{"compound": "hexagonal AgO2Y", "space_group": "P6_3/mmc", "method": "r2SCAN + SOC", "energy separation of the spin-split valence bands [meV]": 0.00, "spin-splitting parameter α of the valence band [eV Å]": 0.00, "SOC-induced conduction-band spin splitting [meV]": 0.00, "spin-splitting strength α in the conduction band [eV Å]": 0.00}
{"compound": "La2RhZn", "space_group": "P21/m", "method": "r2SCAN", "Zn 3d PDOS per atom integrated over occupied states": 9.9, "centroid of the occupied Zn 3d PDOS (EF = 0) [eV]": -7.28}
{"compound": "CsFe(SO4)2", "space_group": "P-3", "method": "r2SCAN+U", "energy separation to the next valence band of the same spin [eV]": 0.00}
{"compound": "C11H13ClN2O", "space_group": "P-1", "method": "r2SCAN+rVV10", "C45 [GPa]": 1.6, "C46 [GPa]": 0.6, "C56 [GPa]": -0.1}
{"compound": "orthorhombic MnSe5Sr2Zr", "space_group": "Cmc2_1", "method": "r2SCAN+rVV10", "volume per atom [A^3/atom]": 26}
{"compound": "orthorhombic CoSe8Ta8", "space_group": "Pnma", "method": "r2SCAN", "magnetic moment per atom [Bohr magnetons per atom]": 0.0}
{"compound": "tetragonal Sb2ScY", "space_group": "P4/mmm", "method": "r2SCAN+rVV10", "main component Vzz of the EFG tensor at Y [×10²¹ V/m²]": 0.31, "asymmetry parameter η of the Y EFG tensor": 0.00, "main component Vzz of the EFG tensor at Sc [×10²¹ V/m²]": -0.14, "asymmetry parameter η of the Sc EFG tensor": 0.00, "Sc NQCC (absolute value) [MHz]": 0.745, "highest NQR transition frequency for Sc [MHz]": 0.160}
{"compound": "TiNbTe4", "space_group": "P2/m", "method": "r2SCAN+rVV10", "mean Bader effective charge QB of Ti [e]": 1.45, "mean Bader effective charge QB of Nb [e]": 1.27, "mean Bader effective charge QB of Te [e]": -0.68}
{"compound": "cubic Mn2NbSi", "space_group": "Fm-3m", "method": "r2SCAN", "unscreened plasma frequency [eV]": 3.42, "r.m.s. Fermi speed [×10⁵ m/s]": 4.37, "resistivity–mean free path product (ρλ) [×10⁻¹⁶ Ω m²]": 18.7, "charge-current spin polarization Pj [%]": 23}
{"compound": "trigonal ClFRbTl", "space_group": "P3m1", "method": "r2SCAN+rVV10 shifted to the HSE06 gap", "static refractive index n(0)": 1.82, "high-frequency dielectric constant ε∞": 3.30, "refractive index at 589 nm": 1.86, "zero-frequency electronic birefringence Δn(0)": 0.014, "birefringence at a wavelength of 589 nm": 0.011, "Abbe coefficient": 25}
{"compound": "TmP", "space_group": "Fm-3m", "method": "r2SCAN", "reflectance at a wavelength of 450 nm [%]": 34, "reflectance at a wavelength of 550 nm [%]": 35, "reflectance at a wavelength of 633 nm [%]": 37, "reflectance at a wavelength of 650 nm [%]": 38}
{"compound": "orthorhombic AgK2S4V", "space_group": "Fddd", "method": "HSE06", "calculated direct band gap [eV]": 2.40, "calculated Eg (with SOC) [eV]": 2.31}
{"compound": "Y5Mg4Ru4", "space_group": "I4/m", "method": "r2SCAN", "CIELAB lightness L*": 81, "a* value": 2, "CIE b*": -1, "CIE 1976 a,b chroma": 2}
{"compound": "tetragonal CaPdRuSi2", "space_group": "I-4m2", "method": "r2SCAN", "interband ε2 at 3 eV": 9.2, "interband ε2 at 5 eV": 4.8}
{"compound": "monoclinic Al5CuTe8", "space_group": "C2", "method": "r2SCAN+rVV10", "occupied Te 5p band center relative to the valence band maximum [eV]": -2.90}
{"compound": "monoclinic MgNpSe4Tl2", "space_group": "P2/m", "method": "HSE06", "calculated direct band gap [eV]": 1.62}
{"compound": "Y3MnAl3Si2", "space_group": "P-62m", "method": "r2SCAN", "Y 4d contribution to N(EF) in states per eV per Y atom": 0.48, "Mn 3d contribution to N(EF) in states per eV per Mn atom": 0.90, "Al 3p contribution to N(EF) in states per eV per Al atom": 0.15, "Si 3p contribution to N(EF) in states per eV per Si atom": 0.15}
{"compound": "tetragonal LaSc4", "space_group": "I4/m", "method": "r2SCAN", "volume per atom [A^3/atom]": 27}
{"compound": "rhombohedral H2TeTl2", "space_group": "R-3m", "method": "r2SCAN+rVV10", "mh (∥ ab) [m0]": 0.37, "hole effective mass along the c axis [m0]": 0.46}
{"compound": "tetragonal Ga2HfRh5Y2", "space_group": "P4/mbm", "method": "r2SCAN", "reflection dip wavelength λ_dip [nm]": 420, "reflectance R(λ_dip) [%]": 37}
{"compound": "orthorhombic MgRh6Zr5", "space_group": "Immm", "method": "r2SCAN", "mean Bader effective charge QB of Mg [e]": 1.57, "mean Bader effective charge QB of Zr [e]": 1.61, "mean Bader effective charge QB of Rh [e]": -1.61}
{"compound": "rhombohedral Cs2F12Mg3Np", "space_group": "R-3m", "method": "r2SCAN+U", "magnitude of the Np spin magnetic moment with spin-orbit coupling [μ_B]": 2.47, "total spin moment (SOC included) [μB per formula unit]": 2.87}
{"compound": "Mg5Zn24", "space_group": "I-43m", "method": "r2SCAN", "unscreened plasma energy of the conduction electrons [eV]": 5.46, "lowest plasmon excitation energy [eV]": 12.04, "Q_LSP (−ε′/ε″) at 633 nm": 1.1, "solar absorptivity of the opaque material [%]": 17, "daylight transmittance of a 10 nm film [%]": 12, "mean interband ε″ (800–2500 nm)": 83}
{"compound": "rhombohedral CdF6Ru", "space_group": "R-3", "system": "Mössbauer hyperfine parameters of 99Ru", "method": "r2SCAN", "ruthenium isomer shift referenced to metallic ruthenium [mm/s]": -0.34, "quadrupole coupling eQV_zz at the Ru site [mm/s]": 1.88, "main component Vzz of the EFG tensor at Ru [×10²¹ V/m²]": 24.3, "asymmetry parameter η of the Ru EFG tensor": 0.08}